DFT results

At the DD-r²SCAN level, a cobalt interstitial defect adjacent to a substitutional zinc impurity (Coᵢ–Zn_{Si}) in diamond cubic silicon (space group #227) (total magnetic moment 0 μB for q = +1 and 1 μB for q = 0) (remark: may be a broken-symmetry spin state; the spin is unsure) shows a mass-weighted displacement ΔQ between the charge states (+1/0) of 1.36 amu^½ Å and a largest displacement of an atom between the charge states (+1/0) of 0.10 Å.

According to HISS, Y on Hf's site next to interstitial H in monoclinic HfO2 (space group P21/c) (net spin 1 μB at charge +1 and 0 μB at charge 0) has a mass-weighted displacement ΔQ between the charge states (+1/0) of 3.67 amu^½ Å and a largest displacement of an atom between the charge states (+1/0) of 0.18 Å.

At the DD-r²SCAN level, a tungsten-on-aluminum substitution (W_{Al}) in sapphire (aluminum oxide) (total magnetic moment 3 μB for q = 0 and 2 μB for q = -1) (remark: a lower state was found) shows a mass-weighted displacement ΔQ between the charge states (0/-1) of 2.03 amu^½ Å and a largest displacement of an atom between the charge states (0/-1) of 0.13 Å.

According to HSE, interstitial O near the interface of amorphous HfO2 on amorphous Al2O3 (5.5 Å into the amorphous Al2O3 from interface 1, bonded to 1 Al + 1 O at charge +1, bonded to 3 Al at charge -2) (remark: one site in one model; a metastable level; this method missed its lab check; includes rebonding) has a mass-weighted displacement ΔQ between the charge states (0/-1) of 13.9 amu^½ Å.

According to HSE, interstitial oxygen near the interface between amorphous HfO₂ and the underlying amorphous SiO₂ (4.0 Å inside a-SiO₂ from interface 1, coordinated by 2 O (q = +2) or 3 Hf (q = -2)) (remark: one site in one model; the defect moves or rebonds away from this site; not converged with the cell's size; its depth differs with its charge; this method missed its lab check; includes rebonding) has a mass-weighted displacement ΔQ between the charge states (0/-2) of 24.4 amu^½ Å.

According to HSE, a hydrogen interstitial defect adjacent to a vacancy on the indium sublattice (Hᵢ–V_{In}) in IGZO (InGaZnO₄) (space group #10) (with an ordered cation distribution, In sublattice site surrounded by 6 O at 2.19 Å on average, net spin moment 2 μB when the charge is +2 and 1 μB when it is +1) (remark: the same atoms are lower as another defect) has a mass-weighted displacement ΔQ between the charge states (+2/+1) of 8.93 amu^½ Å and a largest displacement of an atom between the charge states (+2/+1) of 1.46 Å.

At the HSE level, a near-interface interstitial H atom in the Al₂O₃-on-Al₀.₂₅Ga₀.₇₅N(0001) stack (2.4 Å into the Al0.25Ga0.75N from interface 2, the N face, (000-1), of Al0.25Ga0.75N against Al2O3, bonded to 1 N at charge +1, bonded to 2 Al + 1 Ga at charge -1) (remark: one site in one model; this method missed its lab check; includes rebonding) shows a mass-weighted displacement ΔQ between the charge states (+1/-1) of 5.5 amu^½ Å.

At the DD-r²SCAN level, nitrogen on the boron site (N_{B}) in boron nitride (BN) (space group #216) (spin state with total moment 1 μB for defect charge -1 and 0 μB for defect charge -2, metastable form of the defect at charge -2) shows a mass-weighted displacement ΔQ between the charge states (-1/-2) of 0.87 amu^½ Å and a largest displacement of an atom between the charge states (-1/-2) of 0.13 Å.

According to DD-r²SCAN, an iron-on-silicon substitution (Fe_{Si}) in 3C-silicon carbide (total magnetic moment 4 μB for q = 0 and 5 μB for q = -1) has a mass-weighted displacement ΔQ between the charge states (0/-1) of 0.62 amu^½ Å and a largest displacement of an atom between the charge states (0/-1) of 0.05 Å.

At the r²SCAN level, N on C's site in C (space group Fd-3m) (net spin 0 μB at charge +1 and 1 μB at charge 0) shows a mass-weighted displacement ΔQ between the charge states (+1/0) of 1.40 amu^½ Å and a largest displacement of an atom between the charge states (+1/0) of 0.24 Å.

At the HSE level, a bismuth-on-lanthanum substitution (Bi_{La}) in hexagonal lanthana (space group #164) (total magnetic moment 1 μB for q = -1 and 0 μB for q = -2) (remark: one charge is never the lowest (negative U); the same atoms are lower as another defect) shows a mass-weighted displacement ΔQ between the charge states (-1/-2) of 5.00 amu^½ Å and a largest displacement of an atom between the charge states (-1/-2) of 0.30 Å.

According to HSE, O_i near the Al₂O₃/4H-SiC(0001) interface (0.4 Å into the amorphous Al2O3 from interface 2, the C face, (000-1), of 4H-SiC against Al2O3, bonded to 3 Si at charge +2, bonded to 2 Al + 1 C at charge -2) (remark: one site in one model; a metastable level; includes a wider rearrangement of the stack; the defect moves or rebonds away from this site; this method missed its lab check; includes rebonding) has a mass-weighted displacement ΔQ between the charge states (0/-2) of 21.6 amu^½ Å.